Calculated properties

α-cristobalite SiO2(101) (4.9 single silanols nm⁻²) following replacement of 4.9 OH nm⁻² by Cl, 1.63 nm² cell
functional: HSE06//r2SCAN+rVV10
highest occupied level of the slab (relative to vacuum): -9.26 eV
lowest unoccupied level of the slab (relative to vacuum): -1.52 eV

bare Si(100), with buckled dimers (p(2×2)), reaction SiCl4 → SiCl3* + Cl* (dissociative adsorption), 1.18 nm² cell
functional: r2SCAN+rVV10
remark: its k-points omit Γ, so the gap may be too wide
highest occupied level of the slab (before the step, relative to vacuum): -5.35 eV
lowest unoccupied level of the slab (before the step, relative to vacuum): -4.90 eV